Mn2Co3(01-12) [R-3m] | r2SCAN meta-GGA | surface energy σ: 2.07 J/m^2